Simulation summary

RPBE//r²SCAN+rVV10 predicts that the etch step (*N)2SiF2 + HCOOH(g) → (*N)SiF2(OCHO) + *NH (HCOOH breaking the Si-N back bond; once the site has reacted with 1 HF; the site also has a dative bond to *NH2) on β-phase Si3N4 (0001) surface functionalized with NH2 at 6.0 groups/nm² and NH at 6.0 groups/nm² (1.50 nm² cell) (remark: not checked against measurements) has a ΔE_ads prior to reaction (< 0 when bound) of -0.22 eV. rev-vdW-DF2//r²SCAN+rVV10 predicts that the etch step CH3F(g) → CH3 (on 2 Ni) + F (on 1 Si) (CH3F breaking its C-F bond) on bare NiSi(010), in the setting Pnma, whose b is the shortest axis (1.13 nm² cell) (remark: not checked against measurements; the surface is metastable, as it has a lower form) has a ΔE_ads before reaction (negative if bound) of -0.22 eV and a reaction energy relative to the separated reactants of -1.95 eV. HSE06-D3(BJ)//r²SCAN+rVV10 gives the reaction O-MoO2Cl* + H2O → O-MoO2(OH)* + HCl (co-reactant's ligand exchange; following O-H* + MoO2Cl2 → O-MoO2Cl* + HCl; the grafted Mo is bonded to one O and one OH of the surface) on amorphous InGaZnO4 with 6.9 OH per nm² (1.16 nm² cell) (remark: not checked against measurements; one patch of a glass that a learned potential made) an adsorption energy of the reactant before it reacts (negative values mean binding) of -1.10 eV, an E(separated products) − E(separated reactants) of 0.43 eV and an energy of the separated products relative to the separated reactants, at the best site found of 0.26 eV. rev-vdW-DF2//r²SCAN+rVV10 predicts that the reaction B2H6(g) → BH3* + BH3(g) (dissociative adsorption) at the two atoms of one dimer (bare Ge and bare Ge) on otherwise H-passivated Ge(001) 2×1 strained −3.0% in plane (2.41 nm² cell) (remark: not checked against measurements) has an adsorption energy of the reactant before it reacts (negative values mean binding) of -0.28 eV, an E(separated products) − E(separated reactants) of 1.12 eV and an energy of the separated products relative to the separated reactants, at the best site found of 0.86 eV. HSE06-D3(BJ)//r²SCAN+rVV10 predicts that the etch step (*Si)2CCl2 + HCl(g) → (*Si)CHCl2 + *SiCl (HCl breaking the C-Si back bond; once the site has reacted with 1 Cl2; C in place of the reacting Si atom) on Si(100)-2×1 with the dangling bond of every dimer atom saturated by one Cl (1.18 nm² cell) (remark: not checked against measurements; includes the strain of a crowded layer) has a ΔE_ads prior to reaction (< 0 when bound) of -0.17 eV and a product energy relative to the separated reactants of -0.68 eV. rev-vdW-DF2//r²SCAN+rVV10 gives the reaction BH3(g) → BH2* + H* (dissociative adsorption) at the two atoms of one dimer (bare Ge and bare Ge) on clean Si(001)-2×1, with its top layer of Ge (2.36 nm² cell) (remark: not checked against measurements) an adsorption energy of the reactant before it reacts (negative values mean binding) of -1.27 eV and a reaction energy from separated reactants to product of -1.27 eV. r²SCAN+rVV10 predicts that the etch step (*NH)(*O)2SiF + H(g) → (*O)2SiHF + *NH• (H• breaking the Si-N back bond, from the Si side; NH in place of one of the site's O neighbours) on hydroxylated α-cristobalite SiO2(101) surface with a single-silanol density of 4.9 OH/nm² (1.63 nm² cell) (remark: not checked against measurements) has a ΔE_ads before reaction (negative if bound) of -0.08 eV. HSE06-D3(BJ)//r²SCAN+rVV10 gives the reaction O-ZnEt* + H2O → O-Zn(OH)* + C2H6 (co-reactant's ligand exchange; following O-H* + ZnEt2 → O-ZnEt* + C2H6; the grafted Zn is bonded to one O and one OH of the surface) on hydroxylated wurtzite ZnO(0001) with 5.6 bridging OH/nm² (1.08 nm² cell) (remark: not checked against measurements; the polar slab has an unscreened field) an adsorption energy of the reactant before it reacts (negative values mean binding) of -1.18 eV, an E(separated products) − E(separated reactants) of -0.90 eV, an energy of the adsorbed products relative to the separated reactants, before desorption of -1.25 eV and a product desorption energy of 0.35 eV. ωB97M-V//r²SCAN+rVV10 predicts that the reaction O-Hf(NEtMe)3* + H2O → O-Hf(NEtMe)2(OH)* + HNEtMe (co-reactant's ligand exchange; following O-H* + Hf(NEtMe)4 → O-Hf(NEtMe)3* + HNEtMe; the grafted Hf is bonded to two O and one OH of the surface) on hydroxylated m-ZrO2(001), OH_br density = 7.5 nm⁻² (br = bridging) (1.07 nm² cell) (remark: not checked against measurements) has an adsorption energy of the reactant before it reacts (negative values mean binding) of -0.95 eV, an E(separated products) − E(separated reactants) of -0.63 eV, an energy of the separated products relative to the separated reactants, at the best site found of -1.13 eV, an energy of the adsorbed products relative to the separated reactants, before desorption of -1.32 eV and a product desorption energy of 0.68 eV. RPBE//r²SCAN+rVV10 gives the ligand transfer O* + SO2Cl2 → O-SO2Cl* + Cl*, which hands Cl to a top Hf atom (originally bonded to 6 O) on bare monoclinic HfO2(-111) (1.31 nm² cell) (remark: not checked against measurements) a ΔE_ads before reaction (negative if bound) of 0.68 eV. rev-vdW-DF2//r²SCAN+rVV10 predicts that the reaction SiHCl3(g) → SiCl3* + H* (dissociative adsorption; SiCl3 goes to the Si atom and H to the C atom) at an atom of a step's edge and a top atom bonded to it (bare C and bare Si) on otherwise H-covered 4H-SiC(0001) with bilayer steps (2.62 nm² cell) (remark: not checked against measurements) has an adsorption energy of the reactant before it reacts (negative values mean binding) of -0.58 eV and a reaction energy from separated reactants to product of -2.79 eV. RPBE//r²SCAN+rVV10 gives the reaction O-InMe2* + H2O → O-InMe(OH)* + CH4 (co-reactant's ligand exchange; following O-H* + InMe3 → O-InMe2* + CH4; the grafted In is bonded to one O and one OH of the surface) on hydroxylated (111) surface of bixbyite-type In2O3, bearing 3.4 bridging OH groups per square nanometre (1.78 nm² cell) (remark: not checked against measurements) an adsorption energy of the reactant before it reacts (negative values mean binding) of -0.48 eV, an E(separated products) − E(separated reactants) of -0.97 eV, an energy of the adsorbed products relative to the separated reactants, before desorption of -0.86 eV and a product desorption energy of -0.11 eV. HSE06-D3(BJ)//r²SCAN+rVV10 gives the reaction SiH3CH3(g) → SiH2CH3* + H* (dissociative adsorption; SiH2CH3 goes to the Ga atom and H to the Ge atom) at the two atoms of one dimer (bare Ge and bare Ga) on bare Ge(001)-2×1 surface (2.56 nm² cell) (remark: not checked against measurements) an adsorption energy of the reactant before it reacts (negative values mean binding) of -0.59 eV and a reaction energy at the most stable site found, from separated reactants to product of -1.15 eV. HSE06-D3(BJ)//r²SCAN+rVV10 gives the reaction SiH4(g) → SiH3* + H* (dissociative adsorption; SiH3 goes to the In adatom and H to the In rest atom) at an adatom and the nearest rest atom (bare In and bare In) on InN (0001) surface, 2×2, In adatoms, otherwise adsorbate-free (1.30 nm² cell) (remark: not checked against measurements) an adsorption energy of the reactant before it reacts (negative values mean binding) of -0.55 eV. r²SCAN+rVV10 gives the ligand transfer F* + Hhfac → hfac* + HF, which hands hfac to a top Hf atom (originally bonded to 6 F) on amorphous HfF4 (1.39 nm² cell) (remark: not checked against measurements; one site of one small amorphous model) a ΔE_ads before reaction (negative if bound) of -1.53 eV, a ΔE from separated reactants to adsorbed products, prior to desorption of -0.01 eV and a net reaction energy including product desorption, relative to the separated reactants, for the lowest-energy surface form found of -0.64 eV. HSE06-D3(BJ)//r²SCAN+rVV10 gives the reaction N-GaMe2* + NH2 → N-GaMe(CH2)* + NH3 (hydrogen abstraction by a radical; following N-H* + GaMe3 → N-GaMe2* + CH4; the grafted Ga is bonded to one N and one NH2 of the surface) on (NH2 + H)/GaN(10-10) at a coverage of one NH2 on each surface Ga and one H on each surface N (0.99 nm² cell) (remark: not checked against measurements; no other adsorption site was searched) a ΔE_ads of the pre-reaction complex (negative when bound) of -0.22 eV. HSE06-D3(BJ)//r²SCAN+rVV10 predicts that the etch step HBr(g) → Br (on 1 Ga) + H (on 1 OH) (HBr splitting its H-Br bond, starting over Ga and O) on hydroxylated β-Ga2O3(010), with 5.8 terminal OH and 5.8 bridging OH per nm² (1.37 nm² cell) (remark: not checked against measurements) has a ΔE_ads prior to reaction (< 0 when bound) of -0.34 eV, a product energy relative to the separated reactants of -1.24 eV and an energy of the same dissociation (from the separated reactants to its lowest product found, which may be bonded otherwise than in the equation) of -1.43 eV. r²SCAN+rVV10 predicts that the reaction MoO2Cl2 → MoOCl2* + O* (dissociative adsorption) on pristine Co(0001) surface (0.84 nm² cell) (remark: not checked against measurements) has an adsorption energy of the reactant before it reacts (negative values mean binding) of -2.61 eV and a reaction energy at the most stable site found, from separated reactants to product of -2.31 eV. rev-vdW-DF2//r²SCAN+rVV10 predicts that the ligand transfer F* + HCl → Cl* + HF, which hands Cl to a top Al atom (originally bonded to 2 O and 2 F) on F-terminated α-Al2O3(0001) (10.2 F/nm²) (1.37 nm² cell) (remark: not checked against measurements; the starting site has a lower form) has a ΔE_ads before reaction (negative if bound) of -0.33 eV, an energy of reaction between the separated reactants and the separated products of 0.20 eV, a ΔE from separated reactants to adsorbed products, prior to desorption of 0.05 eV and an E_des of the gaseous product of 0.16 eV.